1. AlSi$_2$NbO$_8$ [I-4m2, no. 119]: PBE hole conductivity effective mass (directional harmonic mean) 1.956 m_0
2. B3PAsSb [Imm2]: PBEsol hole conductivity effective mass (directional harmonic mean) 0.239 m_0
3. Ga$_2$AlPAs$_2$ [P3m1, no. 156], (11-20) biaxial strain, ε = -1.5%: LDA hole conductivity effective mass (directional harmonic mean) 0.154 m_0, strain energy per atom 5.172 meV atom⁻¹, mean in-plane normal stress in the tension-positive convention -2.603 GPa
4. Mo$_2$F$_5$ [C2/c, no. 15]: PBEsol (remark: not the ground state; doubtful) hole conductivity effective mass (directional harmonic mean) 1.999 m_0, largest atomic spin magnetic moment 2.067 Bohr magnetons
5. LaYAl$_2$O$_6$ [P-3m1, no. 164]: PBEsol hole conductivity effective mass (directional harmonic mean) 1.710 m_0, VRH shear modulus G 63.57 GPa, Young's modulus E in the Hill approximation 169.4 GPa, elastic stiffness c11 209.1 GPa, elastic stiffness c12 130.4 GPa
6. Al2 Lu1 O6 Y1 [P4/mmm, tetragonal]: r2SCAN hole conductivity effective mass (directional harmonic mean) 0.750 m_0
7. SnSi$_5$Ge$_6$ [P-4m2, no. 115], applied [110]–[001] shear of +1.12%: PBEsol (remark: doubtful: the gap is so narrow that the bands may be inverted) hole conductivity effective mass (directional harmonic mean) 0.118 m_0
8. Cd$_2$AlIn$_3$O$_8$ [R-3m, no. 166], (0001) biaxial strain, ε = +1.2%: LDA (remark: doubtful) hole conductivity effective mass (directional harmonic mean) 1.774 m_0